DFT results

A neutral Rh interstitial in Rh3TiZr2 in Immm (36-atom supercell) was studied in r²SCAN+rVV10, where its N(E) within ~0.4 eV of E_F equals 0.555 states/eV per atom.

Within PBEsol, neutral antisite Sn on the Pt sublattice (next to 4 Pd and 8 Pt) in PdPt6Sn in P4/mmm (32-atom supercell) is found to have a N(E) within ~0.4 eV of E_F of 0.893 states/eV per atom.

Within r²SCAN+SOC, BaCuMnSe3 in Cmcm is found to have a N(E) within ~0.4 eV of E_F of 0.478 states/eV per atom, a maximum spin magnetic moment on a single atom of 4.171 Bohr magnetons and a maximum on-site orbital magnetic moment (absolute value) of 0.011 Bohr magnetons.

La incorporated on the Ba sublattice (site 3 of 4) in Ba7In3O2 in P2/m (1/14 substitution) was studied in vdW-DF-C09, where its N(E) within ~0.4 eV of E_F equals 0.542 states/eV per atom.

Within PBEsol, neutral antisite Al on the Ge sublattice in AlGe2Pd7 in I4/mmm (30-atom supercell) is found to have a N(E) within ~0.4 eV of E_F of 0.284 states/eV per atom.

OSn2Zr6 in P4/mnc was studied in HSE12, where its N(E) within ~0.4 eV of E_F equals 0.427 states/eV per atom.

A neutral vacant Nb site (next to 1 Ir, 12 Mn and 3 Nb) in IrMn8Nb3 in P3m1 (36-atom supercell) was studied in SOGGA, where its N(E) within ~0.4 eV of E_F equals 1.257 states/eV per atom.

Within r²SCAN+SOC, a neutral vacant Ta site (14-fold site) in Cu2Ta3 in I4/mmm (25-atom supercell) is found to have a N(E) within ~0.4 eV of E_F of 0.576 states/eV per atom.